Simulation summary

Crystal	Space group	System	Method	Remark	Result
TaPt6Al	P4/mmm	Al-site Ge, 1 in every 4 substituted	DFT (r2SCAN)	-	unit-cell parameter a 3.945 Å; c-axis lattice parameter 7.858 Å; ⟨d⟩ from the doped site to its 12 NNs 2.815 Å; change in average atomic volume 0.480 %
Ca6ZnAl	C2/m	-	DFT (r2SCAN)	-	unit-cell parameter a 7.545 Å; b lattice parameter 7.545 Å; c-axis lattice parameter 10.24 Å
Ta2O5	Cmmm	Nb substituting for Ta, 1 in 8	DFT (r2SCAN)	-	unit-cell parameter a 3.844 Å; b lattice parameter 13.06 Å; c-axis lattice parameter 3.863 Å; ⟨d⟩ from the doped site to its 6 NNs 1.998 Å; change in average atomic volume -0.033 %
Pb5Sn2Se2Te5	Cm	Sn-site Ge (next to 3 Se and 3 Te), 1 in every 6 substituted	DFT (r2SCAN)	-	unit-cell parameter a 7.792 Å; b lattice parameter 4.499 Å; ⟨d⟩ from the doped site to its 6 NNs 3.088 Å
Hf4InTe8	R-3m	-	DFT (r2SCAN)	-	unit-cell parameter a 8.020 Å; c-axis lattice parameter 24.33 Å
Ge3Si	Pmma	Ge-site Al (site 3 of 3), 1 in every 24 substituted	DFT (r2SCAN)	-	unit-cell parameter a 3.978 Å; b lattice parameter 3.952 Å; c-axis lattice parameter 11.27 Å; ⟨d⟩ from the doped site to its 4 NNs 2.448 Å; change in average atomic volume 0.466 %
YRu2Zn2C	P4/mmm	-	DFT (r2SCAN)	-	unit-cell parameter a 4.072 Å; c-axis lattice parameter 5.410 Å
MoAl12	Im-3	Mo-site Nb, 1 in every 4 substituted	DFT (r2SCAN)	-	unit-cell parameter a 7.555 Å; ⟨d⟩ from the doped site to its 12 NNs 2.737 Å; change in average atomic volume 0.797 %
CoCuIn	Cmcm	In-site Zn, 1 in every 8 substituted	DFT (PBEsol)	-	unit-cell parameter a 4.034 Å; b lattice parameter 8.312 Å; c-axis lattice parameter 4.988 Å; ⟨d⟩ from the doped site to its 15 NNs 2.860 Å; change in average atomic volume -1.975 %
Cu2SiS3	Cmc2_1	Cu-site Pd, 1 in every 12 substituted	hybrid DFT (HSE06)	-	unit-cell parameter a 6.451 Å; b lattice parameter 11.02 Å; c-axis lattice parameter 6.077 Å; ⟨d⟩ from the doped site to its 4 NNs 2.496 Å; change in average atomic volume 0.744 %
akimotoite (MgSiO3)	R-3	Ir substituting for Si, 1 in 14	DFT (r2SCAN)	-	unit-cell parameter a 4.769 Å; c-axis lattice parameter 13.57 Å; ⟨d⟩ from the doped site to its 6 NNs 1.984 Å; change in average atomic volume 1.722 %
Tl2ZrBr6	R-3	-	r2SCAN+rVV10	-	unit-cell parameter a 7.467 Å; c-axis lattice parameter 17.75 Å; density ρ 5.692 g cm⁻³; nearest-neighbor distance averaged over all atoms 2.783 Å; average layer-to-layer distance 5.917 Å
In3Ga3Al2P8	Pm	-	DFT (r2SCAN)	-	unit-cell parameter a 6.901 Å; b lattice parameter 3.978 Å; c-axis lattice parameter 13.21 Å
Sr2Pd3	C2/c	Sr-site Ba, 1 in every 12 substituted	DFT (r2SCAN)	-	unit-cell parameter a 5.598 Å; b lattice parameter 10.13 Å; c-axis lattice parameter 8.317 Å; ⟨d⟩ from the doped site to its 15 NNs 3.476 Å; change in average atomic volume 0.731 %
CsAuNH3	C2/c	Au-site Cd, 1 in every 8 substituted	DFT (PBEsol)	-	unit-cell parameter a 7.713 Å; b lattice parameter 6.838 Å; c-axis lattice parameter 16.35 Å; ⟨d⟩ from the doped site to its 4 NNs 2.918 Å; change in average atomic volume 2.630 %
KHgC2N2I	Cmcm	Ba substituting for K, 1 in 6	DFT (r2SCAN)	doubtful	unit-cell parameter a 4.361 Å; b lattice parameter 16.05 Å; c-axis lattice parameter 9.984 Å